{"compound": "B3 BeTe", "system": "uniaxially strained by -1% along [111]", "method": "GFN1-xTB (tight binding)", "strain energy [meV atom⁻¹]": 1.169, "uniaxial stress (tension positive) [GPa]": -1.762}
{"compound": "Cu", "system": "+0.8% (001) biaxial strain", "method": "EAM (force field)", "strain energy [meV atom⁻¹]": 0.449, "average in-plane stress (tensile positive) [GPa]": 0.749}
{"compound": "α-Ti", "space_group": "P63/mmc", "system": "-1.6% biaxial strain in the (0001) plane", "method": "MEAM (force field)", "strain energy [meV atom⁻¹]": 5.691, "average in-plane stress (tensile positive) [GPa]": -3.343}
{"compound": "GaInN2", "space_group": "R3m, #160", "system": "uniaxially strained by +3.6% along [0001]", "method": "GFN1-xTB (tight binding)", "strain energy [meV atom⁻¹]": 7.163, "uniaxial stress (tension positive) [GPa]": 4.345}
{"compound": "B2PSb", "space_group": "R3m, #160", "system": "+3% (0001) biaxial strain, out-of-plane dimension fixed", "method": "MACE-MPA-0+D3(BJ) (machine-learned potential)", "strain energy [meV atom⁻¹]": 21.79, "average in-plane stress (tensile positive) [GPa]": 7.476}
{"compound": "body-centered tetragonal In", "system": "uniaxially strained by +2.4% along [100]", "method": "r²SCAN", "remark": "doubtful: the k-mesh, or the interpolation on it, may be too coarse", "strain energy [meV atom⁻¹]": -0.565, "uniaxial stress (tension positive) [GPa]": 0.185}
{"compound": "berndtite (S2Sn)", "space_group": "P-3m1, #164", "system": "+1.6% (0001) biaxial strain", "method": "PBE+D3", "strain energy [meV atom⁻¹]": 4.769, "average in-plane stress (tensile positive) [GPa]": 2.005}
{"compound": "AsGa", "system": "-4.5% (111) biaxial strain, out-of-plane dimension fixed", "method": "GFN1-xTB (tight binding)", "strain energy [meV atom⁻¹]": 46.80, "average in-plane stress (tensile positive) [GPa]": -7.874}
{"compound": "γ-GeMg2O4", "system": "+0.75% (001) biaxial strain", "method": "PBEsol", "strain energy [meV atom⁻¹]": 0.895, "average in-plane stress (tensile positive) [GPa]": 2.171}
{"compound": "alpha-CTa2", "system": "-3.6% (0001) biaxial strain, out-of-plane dimension fixed", "method": "PET-MAD-S 1.6 (machine-learned potential)", "strain energy [meV atom⁻¹]": 64.61, "average in-plane stress (tensile positive) [GPa]": -22.31}
{"compound": "CaC2-type BaO2", "system": "-2.4% (001) biaxial strain", "method": "PBEsol", "strain energy [meV atom⁻¹]": 13.04, "average in-plane stress (tensile positive) [GPa]": -5.472}
{"compound": "Ir", "system": "[001], [110] shear strain component = +4.5%", "method": "GFN1-xTB (tight binding)", "strain energy [meV atom⁻¹]": 13.35, "shear stress σ_s [GPa]": 5.681}
{"compound": "H4Na2Pt", "space_group": "I4/mmm, #139", "system": "+2% (001) biaxial strain", "method": "r²SCAN", "strain energy [meV atom⁻¹]": 1.915, "average in-plane stress (tensile positive) [GPa]": 1.146}
{"compound": "Be2MgN2", "space_group": "P-3m1, #164", "system": "uniaxially strained by -1% along [0001]", "method": "TPSS", "strain energy [meV atom⁻¹]": 1.261, "uniaxial stress (tension positive) [GPa]": -3.951}
{"compound": "BGaP2", "space_group": "P-4m2, #115", "system": "+3% (001) biaxial strain, out-of-plane dimension fixed", "method": "AM05", "strain energy [meV atom⁻¹]": 21.55, "average in-plane stress (tensile positive) [GPa]": 7.048}
{"compound": "cubic BaF2", "system": "-3% (111) biaxial strain, out-of-plane dimension fixed", "method": "WC", "strain energy [meV atom⁻¹]": 16.82, "average in-plane stress (tensile positive) [GPa]": -4.897}